| Crystal | Theory | Remark | log10(k_1/s⁻¹), forward step, T = 200 °C | log10(k_1/s⁻¹), forward step, T = 300 °C | log10(k_1/s⁻¹), forward step, T = 400 °C | log10 of the reverse reaction rate per site in s⁻¹ at unit coverages and 300 °C |
|---|---|---|---|---|---|---|
| reaction MoO(PhMe)* → MoO* + PhMe* on Mo(110) | harmonic transition-state theory on RPBE//rev-vdW-DF2 | the saddle has no imaginary mode on a rigid slab | 4.0 | 5.6 | 6.7 | 6.7 |
| decomposition of adsorbed CH3CH to adsorbed CH3 and adsorbed CH on the Ru(0001) surface | harmonic transition-state theory on r2SCAN+rVV10//rev-vdW-DF2 | the same calculation in rev-vdW-DF2 missed its lab check on barriers | 3.2 | 4.9 | 6.1 | -0.9 |